Q: What does r2SCAN with HSE06 band edges give for Zn-site Zr in zinc-blende SZn (F-43m) (under the most favourable growth conditions for the dopant, Δμ_Zr = -1.83 eV and Δμ_Zn = -0.07 eV relative to the elemental phases) (remark: not checked against measurements)?
A: The formation energy with Fermi level at valence band top (charge +2) is -1.61 eV, the formation energy with Fermi level at valence band top (charge +1) is 0.15 eV, the formation energy with Fermi level at valence band top (charge 0) is 2.80 eV, the formation energy with Fermi level at valence band top (charge -1) is 6.51 eV, the formation energy with Fermi level at valence band top (charge -2) is 10.35 eV and the formation energy with Fermi level in mid gap is 1.77 eV.

Task: estimate the HSE06 on r2SCAN geometries result for an O atom (bonded to 3 In and 1 Zn; 3.49 Å from the defect) at interstitial H (charge -1; as a hydroxyl; nearest metals In at 2.5 Å, In at 2.5 Å, In at 2.7 Å, Zn at 2.8 Å and In at 2.9 Å) in amorphous In-Zn oxide (In:Zn = 1:1) (remark: such values missed their lab check; a learned potential made the glass; it may ionize in a larger cell; metals trap two of the electrons, and in HSE06 such forms are almost never as stable as charge +1).
Answer: quadrupole coupling C_Q of ¹⁷O 2.02 MHz

Task: estimate the r2SCAN ΔSCF on HSE06 geometries result for a Si atom (bonded to 1 H at 1.48 Å, 2 Si at 2.34 to 2.36 Å and 1 Ge at 2.39 Å; bonded to the added H; 1.5 Å into the Si0.75Ge0.25 from the Si0.75Ge0.25/SiO2 interface at the channel's upper face) at a Si vacancy with added 3 H (charge +1; 2.9 Å into the Si0.75Ge0.25 from the Si0.75Ge0.25/SiO2 interface at the channel's upper face) in a stack of HfO2/SiO2 on (001) Si0.75Ge0.25 coherently strained to silicon (remark: atoms' shifts narrowly missed their lab check; one small model of the interface; the alloy is an ordered stand-in; the frozen core made Si's shifts 12% too large in test molecules).
Answer: core-level Si 2p binding-energy shift (relative to the same atom without the defect) -0.01 eV

Q: What does RPBE//rev-vdW-DF2 give for the dissociation of adsorbed SiH3CH3 into adsorbed CH3 and SiH3 on Si-terminated NbSi2(10-12) with 9.1 preadsorbed Cl atoms per nm² (surface cell area 1.53 nm²) (remark: the layer has a lower arrangement that the search missed; the surface itself rearranges; the layer rearranges into a lower form than its reference; the search may have missed a lower arrangement of the layer; may include a further rebuilding of the surface; the clean surface was searched harder than the layer; only an estimate, as no saddle converged; it binds differently on the clean surface)?
A: The energy of the transition state less that on the clean surface, both relative to the gas is 1.05 eV.

Q: What does transition-state theory with Eckart tunneling on r2SCAN-D4//ωB97X-D3(BJ) give for the gas-phase reaction RuOF4 + HN(CH3)2 → RuO(N(CH3)2)F3 + HF (remark: the same calculation in ωB97M-V missed its lab check on rates; overstated, as the saddle lies below the reactants)?
A: The log10 of the rate constant in cm³ molecule⁻¹ s⁻¹ (100 °C, high-pressure limit) is -9.4, the log10 of the rate constant in cm³ molecule⁻¹ s⁻¹ (200 °C, high-pressure limit) is -9.4, the log10 of the rate constant in cm³ molecule⁻¹ s⁻¹ (300 °C, high-pressure limit) is -9.4 and the log10 of the rate constant in cm³ molecule⁻¹ s⁻¹ (400 °C, high-pressure limit) is -9.7.

Q: What does ωB97M-V//ωB97X-D3(BJ) give for In(CH3O)2Cl + CH3OH → In(CH3O)3 + HCl (gas-phase protonolysis)?
A: The reaction enthalpy at 298 K is 93.0 kJ/mol, the Gibbs energy of reaction at 100 °C and 1 bar is 101.6 kJ/mol, the Gibbs energy of reaction at 200 °C and 1 bar is 104.3 kJ/mol, the Gibbs energy of reaction at 300 °C and 1 bar is 107.0 kJ/mol and the Gibbs energy of reaction at 400 °C and 1 bar is 109.7 kJ/mol.

Task: estimate the r2SCAN+rVV10 result for a top Zr atom (originally bonded to 6 F) carrying 4 HCOO (the surface has 4 F fewer) on ZrF4(-111) in the β phase (1.80 nm² surface cell) (remark: a state may be metastable).
Answer: Bader charge of the Zr atom 2.83 e, total Bader charge of the ligands -2.63 e, outward displacement of the Zr atom 0.80 Å, length of the Zr atom's shortest bond to the surface 2.13 Å and number of the Zr atom's remaining bonds to the surface 2

Q: What does ωB97M-V/C-PCM//B3LYP-D4 give for Si-H bond scission in Si(OSiH3)(SiH3)2-H by OH⁻ with N(CH3)4⁺ in aqueous solution (model of silicon's native oxide) (3 more waters included explicitly, 1 mol dm⁻³ etchant with its components already associated, proceeds associatively) (remark: this method missed its lab check; no saddle was found, so a constrained structure stands in for it)?
A: The Gibbs energy of the second transition state relative to the separated reactants (Si-H breaks, 25 °C) is 23.3 kJ/mol.

Q: What does DFT (PBEsol) give for the band of the N-H stretch of NH bonded to two Si (one mode per cell) at the reacting site after the step N-H* + Hf(OMe)4 → N-Hf(OMe)3* + MeOH on NH2/NH-terminated β-Si3N4(0001) (6.0 NH2 nm⁻², 6.0 NH nm⁻²) (cell area 1.5 nm²) (remark: such values missed their lab check in r2SCAN+rVV10; the product may have lower forms)?
A: The harmonic wavenumber is 3390 cm-1.

Task: estimate the RPBE//r2SCAN+rVV10 result for the reaction HF(g) → F(surface) + 1/2 H2(g) on tungsten (100) surface, bare before adsorption, with 7.5 × 10¹⁴ F atoms/cm² adsorbed (0.80 nm² surface cell) (remark: r2SCAN+rVV10 missed its lab check; r2SCAN+rVV10's magnetism here may be an artefact).
Answer: mean reaction energy (from zero up to this coverage) -1.62 eV

Q: What does HISS give for Ge on Si's site next to a vacancy of Si in 4H-SiC (P63mc) (on the quasi-cubic site of Si and the quasi-cubic site of Si, net spin 2 μB at charge -2 and 1 μB at charge -3) (remark: the spin is unsure; the pair isn't bound at some charges; this method missed its lab check)?
A: The transition level above valence band (-2/-3) is 3.04 eV and the transition level below conduction band (-2/-3) is 0.64 eV.

Q: What does RPBE give for diffusion of the interstitial N along the (113) twin boundary in C54 TiSi2 (with a the shortest axis and c the longest) (remark: not checked against measurements)?
A: The migration barrier (along [1-10]) is 1.86 eV, the migration barrier (in the plane, perpendicular to [1-10]) is 1.90 eV, the migration barrier in the easiest direction minus the bulk's is 1.04 eV and the migration barrier in the easiest direction minus the bulk's, plus the segregation energy is -0.70 eV.

Q: What does LDA + Kubo-Greenwood on PBEsol geometries give for randomly distributed substitutional S on Al sites in cubic AlNi (Pm-3m) (11.8 defects per 100 lattice sites, i.e. 24% of the Al sublattice, static lattice, directionally averaged) (remark: the lattice partly rebuilt itself on relaxing; not fully relaxed)?
A: The residual resistivity is 126 μΩ cm and the residual resistivity per defect concentration is 11 μΩ cm per % of sites.

Task: estimate the r2SCAN+rVV10 result for the band of the skeletal bend at Mo bonded to Cl and three O (mixed with the torsion of OH bonded to Si; 2 modes per cell) at the reacting site after the step O-H* + MoO2Cl2 → O-MoO2Cl* + HCl on OH-functionalized Si(111) surface with one group bonded to each top-layer Si (cell area 1.2 nm²) (remark: an idealized termination; the product may have lower forms).
Answer: share of the named motion in the band 49 %

Q: What does harmonic transition-state theory on r2SCAN+rVV10//rev-vdW-DF2 give for the reaction Ni(tmeda)Cl2* → Ni(tmeda)Cl* + Cl* on Ni/Si-terminated NiSi(111) precovered with 2.6 Si per nm² (1.54 nm² cell, tmeda: tetramethylethylenediamine) (remark: the same calculation in rev-vdW-DF2 missed its lab check on clean surfaces' barriers; the surface itself rearranges; may be too fast, as any rise to the separated fragments isn't counted; may be bound too weakly, as this method favours another spin; further bonds break past the saddle)?
A: The log10 of the reaction probability per collision from the gas (300 °C) is 0.0.

Task: estimate the LAK on r2SCAN geometries result for an O atom (bonded to 3 In and 1 Zn; 2.63 Å from the defect) at an O vacancy holding two H (charge +2; as one H on metal and a hydroxyl; the missing O was bonded to 3 In and 1 Zn; nearest metals In at 2.1 Å, In at 2.2 Å, Zn at 2.7 Å, In at 2.7 Å and Zn at 2.9 Å) in amorphous oxide with a metal composition of In:Ga:Zn = 3:1:1 (remark: such values missed their lab check; a learned potential made the glass).
Answer: quadrupole coupling C_Q of ¹⁷O 0.75 MHz

Task: estimate the DFT-LDA result for Sc-substituted polar orthorhombic HfO2 with Sc on 6.25% of cation sites and 1.56% of the O sites vacant to compensate it ((111) film, -1% biaxial strain, Hf30Sc2O63 SQS cell, homogeneous polarization switching via Pbcm with O crossing the cation planes) (remark: the same calculation in r2SCAN+rVV10 missed its lab check; real films switch at far lower fields).
Answer: intrinsic coercive field from the path's steepest slope (forward) 20.8 MV/cm and intrinsic coercive field from the path's steepest slope (backward) 20.9 MV/cm

Q: What does r2SCAN+rVV10 give for hydroxylated α-Al2O3(1-102), with 4.1 terminal OH and 4.1 bridging OH per nm², after adsorbing 3.3 HF per nm² (1.22 nm² surface cell) (remark: from a provisional projection; the starting surface has a lower form)?
A: The mean F-Al ICOHP (added F bonded to 1 Al) is -6.30 eV and the mean F-Al bond order ICOBI (added F bonded to 1 Al) is 0.45.

Q: What does r2SCAN+rVV10 give for the etch step *OH + *OH → *O + H2O(g) (H2O forming from OH and a neighbouring OH; once the site has reacted with 2 HCl) on bare rutile GeO2(110) (1.07 nm² cell) (remark: not checked against measurements; a better way to the gas may need less; sensitive to the slab's thickness)?
A: The desorption energy of the gaseous product is 1.98 eV.

Task: estimate the HSE06 hybrid DFT result for an O vacancy holding one H in amorphous In-Ta oxide (In:Ta = 5:1) (Fermi level at the conduction band minimum, against ½O2 and ½H2) (remark: a learned potential made the glass; not checked against measurements; single trapped electrons weren't searched, and may be lower in hybrids; at some sites another trap is over 1 eV lower).
Answer: standard deviation over sites of the formation energy (charge -1) 0.64 eV

Task: estimate the PBEsol on r2SCAN+rVV10 geometries result for a free-standing (10-10) film of 6 cation layers cut from wurtzite (P63mc) AlN (3×2 cell, bare, doped with 1 La for Al per 92 Å² cell, dopants in the middle layers) (remark: not checked against measurements).
Answer: solution energy (taking up rock-salt LaN and giving off wurtzite AlN) 2.692 eV per La and magnitude of the change on doping in the vacuum-level step 0.11 eV

Task: estimate the PBEsol ΔSCF on r2SCAN geometries result for a defect pair of O-site F and Hf-site Y in HfO4Zr (Pc) (polar orthorhombic phase, Hf and Zr in alternate (001) planes, charge -2, on the O site with 2 Zr at 2.04 to 2.16 Å and 1 Hf at 2.13 Å, atom: F with 2 Zr at 2.18 to 2.19 Å, 1 Y at 2.35 Å and 4 O at 2.51 to 2.66 Å, part of the defect) (remark: such values missed their lab check, which had only other elements).
Answer: core-level F 1s binding-energy shift (relative to F on O's site at charge +1) -0.63 eV

Q: What does LAK on r2SCAN geometries give for an O atom (bonded to 2 In and 2 Zn; to 2 In, 1 Ga and 1 Zn without the defect; 3.93 Å from the defect) at an O vacancy with one H 2.1 Å away (charge -1; as H on metal; the missing O was bonded to 3 In and 1 Zn; the metals nearest to the vacant site are Zn at 1.7 Å, In at 1.7 Å, In at 2.1 Å, In at 2.6 Å and Zn at 3.6 Å) in amorphous oxide with a metal composition of In:Ga:Zn = 2:1:2 (remark: such values missed their lab check; a learned potential made the glass; it may ionize in a larger cell; metals trap two of the electrons, and in HSE06 such forms are almost never as stable as charge +1)?
A: The quadrupole coupling C_Q of ¹⁷O is 2.54 MHz.

Q: What does HSE06 hybrid DFT give for a defect pair of Al-site Zr and a native N interstitial in AlN (charge +1, spin 1/2, about C1 symmetry, nucleus: Al with 4 N at 1.85 to 1.87 Å, 2.7 Å from the atom with the most spin) (remark: the isotropic part lacks core polarization)?
A: The isotropic ²⁷Al hyperfine coupling a is 61.0 MHz and the axial ²⁷Al hyperfine coupling b (A∥ = a + 2b) is 7.50 MHz.

Task: estimate the HSE06 hybrid DFT result for substitutional C on an Hf site near the amorphous HfO2/amorphous SiO2 interface (0.1 Å from interface 2 in a-SiO2, coordinated by 7 O) (remark: one site in one model).
Answer: net spin moment (charge state -2) 0.00 μB, length of the C atom's shortest bond, to O (charge state -2) 1.244 Å and intrinsic atomic orbital (IAO) charge of the C atom (charge state -2) 0.25 e

Q: What does r2SCAN meta-GGA give for P trapped at a vacancy of N in Ti2N (P42/mnm) (P next to 6 Ti)?
A: The Bader charge of P is -2.22 e and the Bader volume of P is 21.2 Å³.

Q: What does r2SCAN meta-GGA give for an O atom (bonded to 4 In; 3.74 Å from the defect) at interstitial H (charge -1; as a hydroxyl; nearest metals In at 2.5 Å, In at 2.6 Å, In at 2.7 Å, In at 2.8 Å and In at 2.9 Å) in amorphous In2O3 (remark: such values missed their lab check; a learned potential made the glass; it may ionize in a larger cell; metals trap two of the electrons, and in HSE06 such forms are almost never as stable as charge +1; includes a lasting rearrangement of the glass)?
A: The quadrupole coupling C_Q of ¹⁷O is 2.40 MHz and the field-gradient asymmetry η is 0.55.

Q: What does finite-field PBEsol give for those unreacted O-H bonds that were held in place (5 per cell) around the step O-HfCl3* + H → O-HfCl2* + HCl (earlier: HfCl4 binds at O-H and loses Cl as HCl) on SiO2(101) (α-cristobalite, 4.9 single silanols/nm²) (cell area 1.6 nm²) (remark: not checked against measurements; each bond is taken as a local mode)?
A: The summed infrared intensity of their stretches (before the step, field normal to the surface) is 162 km/mol.

Task: estimate the r2SCAN meta-GGA result for a He interstitial defect in orthorhombic IrSi (Pnma) (ground-state configuration, He adjacent to 4 Si and 5 Ir) (remark: rough, from a coarse k-mesh).
Answer: relaxation volume 4.8 Å³

Q: What does r2SCAN meta-GGA give for an O atom (bonded to 2 In and 1 Zn; 2.93 Å from the defect) at an O vacancy holding one H (charge -1; as H on metal; the missing O was bonded to 3 In and 1 Zn; nearest metals In at 1.7 Å, Zn at 1.7 Å, In at 2.1 Å, In at 2.5 Å and Ga at 3.6 Å) in amorphous InGaZnO4 (remark: not checked against measurements; a learned potential made the glass; it may ionize in a larger cell; metals trap two of the electrons, and in HSE06 such forms are almost never as stable as charge +1; without the cell's charged background, about 0.2 eV higher per unit of positive charge; with the core hole its sign may differ)?
A: The initial-state O 1s binding-energy shift (relative to its element's mean in the defect-free film) is -0.35 eV and the initial-state O 1s binding-energy shift (relative to the same atom without the defect) is -0.03 eV.

Task: estimate the r2SCAN+rVV10//rev-vdW-DF2 result for the reaction Ir(C2H4)2(acac)(g) → Ir(s) + 2 CH2CO(g) + 2 C2H4(g) + 1/2 C2H2(g) + H2(g) (acac: acetylacetonate) (remark: this method missed its lab check, putting depositions too far uphill).
Answer: electronic reaction energy 4.64 eV, reaction free energy with each gas at 1 bar (200 °C) 0.67 eV, reaction free energy with each gas at 1 bar (300 °C) -0.04 eV and reaction free energy with each gas at 1 bar (400 °C) -0.74 eV

Task: estimate the r2SCAN ΔSCF on r2SCAN+rVV10 geometries result for a C atom (in a molecule with no bond to the surface; bonded to H and 2 C; one of 6 alike) of intact adsorbed benzene on pristine Cu(111) (coverage 1.14 × 10¹⁴ cm⁻²) (remark: not checked against measurements).
Answer: initial-state part of the C 1s shift (relative to C bonded to H and 2 C in gaseous C6H6, after adding the adsorbate-free surface's work function) 1.62 eV